Calculated properties

* amorphous InGaZnO4 (cooled at 270 K/ps), Zn atom (neighbours O at 1.88, 1.88 and 2.00 Å; nearest metal Ga at 3.11 Å; 2.64 Å from the defect) at interstitial H (charge +1; as a hydroxyl; nearest metals Zn at 2.6 Å, In at 2.6 Å, In at 2.7 Å, Ga at 3.4 Å and Ga at 3.4 Å): HSE06 ΔSCF on r2SCAN geometries (remark: not checked against measurements; a learned potential made the glass; without the cell's charged background, about 0.2 eV higher per unit of positive charge) Zn 2p core-level binding energy shift relative to the Zn average in the defect-free film 0.54 eV
* amorphous In-Ga-Zn oxide (In:Ga:Zn = 3:1:2), Zn atom (neighbours O at 1.96, 1.96, 1.98 and 2.08 Å; nearest metal In at 2.88 Å; 2.36 Å from the defect) at interstitial H (charge +1; as a hydroxyl; nearest metals Zn at 2.3 Å, Zn at 2.4 Å, In at 2.6 Å, In at 2.6 Å and In at 2.8 Å): r2SCAN ΔSCF (remark: not checked against measurements; a learned potential made the glass; without the cell's charged background, about 0.2 eV higher per unit of positive charge) Zn 2p core-level binding energy shift relative to the Zn average in the defect-free film -0.22 eV
* amorphous indium-zinc oxide (1:5 In:Zn), Zn atom (with a share of the trapped electrons; neighbours O at 2.04, 2.05 and 2.08 Å; nearest metal Zn at 2.70 Å; 1.51 Å from the defect) at an O vacancy (charge 0; the missing O was bonded to 4 Zn; nearest metals Zn at 1.5 Å, Zn at 1.8 Å, Zn at 2.0 Å, Zn at 2.4 Å and Zn at 3.2 Å): HSE06 ΔSCF on r2SCAN geometries (remark: not checked against measurements; a learned potential made the glass) Zn 2p core-level binding energy shift relative to the Zn average in the defect-free film 0.08 eV
* wurtzite ZnO (space group P63mc), F on O's site next to a vacancy of O, charge +1, atom: Zn with 2 O at 1.97 Å, 1 F at 2.32 Å and 1 Zn at 2.69 Å, 1.6 Å from the defect: r2SCAN ΔSCF (remark: such values missed their lab check, which had only other elements) Zn 2p core-level shift relative to the perfect crystal 1.29 eV, Zn 2p initial-state CLS vs. defect-free bulk 1.96 eV, final-state contribution to the Zn 2p core-level shift relative to the perfect crystal -0.67 eV
* non-crystalline In–Ga–Zn oxide with [In]:[Ga]:[Zn] = 1:3:6, Zn atom (with a share of the trapped electrons; neighbours O at 2.02, 2.05 and 2.07 Å; nearest metal Zn at 2.51 Å; 5.13 Å from the defect) at interstitial H (charge -1; as a hydroxyl; nearest metals Zn at 2.5 Å, Zn at 2.6 Å, Zn at 2.7 Å, Ga at 2.8 Å and Ga at 2.8 Å): HSE06 ΔSCF on r2SCAN geometries (remark: not checked against measurements; a learned potential made the glass; metals trap two of the electrons, and in HSE06 such forms are almost never as stable as charge +1; without the cell's charged background, about 0.2 eV higher per unit of positive charge) Zn 2p core-level binding energy shift relative to the Zn average in the defect-free film 0.13 eV
* non-crystalline In–Ga–Zn oxide with [In]:[Ga]:[Zn] = 1:1:2, Zn atom (with a share of the trapped electrons; neighbours O at 1.95, 2.01 and 2.03 Å; nearest metal In at 2.53 Å; 1.66 Å from the defect) at an O vacancy (charge 0; the missing O was bonded to 2 In and 2 Zn; nearest metals Zn at 1.7 Å, In at 2.2 Å, In at 2.6 Å, Zn at 3.0 Å and Ga at 3.1 Å): r2SCAN ΔSCF (remark: not checked against measurements; a learned potential made the glass) Zn 2p core-level binding energy shift relative to the Zn average in the defect-free film -0.22 eV
* non-crystalline In–Ga–Zn oxide with [In]:[Ga]:[Zn] = 1:1:4, Zn atom (with a share of the trapped electrons; neighbours O at 1.96, 2.05 and 2.18 Å; nearest metal Zn at 2.57 Å; 1.5 Å from the defect) at an O vacancy (charge 0; the missing O was bonded to 1 In and 3 Zn; nearest metals Zn at 1.5 Å, Zn at 1.7 Å, In at 1.9 Å, Zn at 2.5 Å and Zn at 3.6 Å): HSE06 ΔSCF on r2SCAN geometries (remark: not checked against measurements; a learned potential made the glass) Zn 2p core-level binding energy shift relative to the Zn average in the defect-free film 0.05 eV
* non-crystalline In–Ga–Zn oxide with [In]:[Ga]:[Zn] = 3:1:1, Zn atom (neighbours O at 1.96, 2.01 and 2.04 Å; H at 1.69 Å; nearest metal In at 3.10 Å; 1.69 Å from the defect) at an O vacancy holding two H (charge 0; as two H on metals; the missing O was bonded to 2 In and 2 Zn; nearest metals Zn at 1.9 Å, In at 2.2 Å, Zn at 2.5 Å, In at 2.5 Å and Zn at 3.0 Å): HSE06 ΔSCF on r2SCAN geometries (remark: not checked against measurements; a learned potential made the glass) Zn 2p core-level binding energy shift relative to the Zn average in the defect-free film -0.02 eV